DFT results

* ZnCuLiTe₂ (space group Cm, No. 8), (010)-oriented surface: r²SCAN surface energy 0.3 J m⁻²
* Zn4Ta2O9 (space group P-3c1): HSEsol computed min. direct gap 4.85 eV, crystal density 7.95 g/cm^3, energy relative to competing phases 34 meV/atom
* Ti₅Hf₃Sc (space group P-62m, No. 189): r²SCAN crystal density 7.71 g/cm^3, energy relative to competing phases 25 meV/atom, density of states at the Fermi level 0.55 per eV per atom
* BGO (bismuth germanate): r²SCAN crystal density 7.06 g/cm^3, energy relative to competing phases -25 meV/atom, cohesive energy 4.49 eV per atom; vs lab value: density = 7.13 g/cm³ (cubic)